With DFT (r2SCAN), we obtain for diffusion of the interstitial B along the (211) twin boundary in C11b MoSi2 (remark: not checked against measurements; some host atoms leave their sites in the lowest form) a segregation energy relative to the same defect in bulk MoSi2 (negative = favourable) of -1.20 eV.

With hybrid DFT (HSE06), we obtain for a complex of Al at the Mg position and a Mg vacancy in periclase (MgO) (charge-state-specific ground-state geometry) (remark: not checked against measurements) a P_min (q = -1, EF at VBM), lowest principal value of the elastic dipole tensor Pij (P > 0 for expansion) of -4.0 eV, an elastic dipole tensor, middle principal component, q = -1, EF at VBM, positive if the defect expands the lattice of -1.6 eV and a largest eigenvalue of the defect force-dipole tensor at charge -1, with the Fermi level at the valence band edge (positive when the defect expands the lattice) of -1.2 eV.

With HISS, we obtain for the B self-interstitial in BN (space group F-43m, cubic) (N↑ − N↓ equivalent to 1 μB at q = 0 and 0 μB at q = -1) (remark: this method missed its lab check) a (−/0) acceptor level above the valence band of 4.88 eV and a (−/0) acceptor level below the conduction band of 1.78 eV.

Calculations on the aqueous cleavage of the Si-Sb bond of SiH2(OH)-SbH2 (a cluster model of antimony-doped silicon) by HF2⁻ with NH4⁺ (associative reaction path, 1 M etchant as a preformed complex, 3 added explicit waters) with LC-ωPBE-D3(BJ)/SMD//B3LYP-D4 (remark: this method missed its lab check) yield a Δ‡G at 25 °C (greatest increase from the reactants or any preceding local minimum) of 47.6 kJ/mol and a log10 of the pseudo-first-order Eyring rate constant per bond in s⁻¹ at 25 °C and 1 mol/L preassociated etchant of 4.5.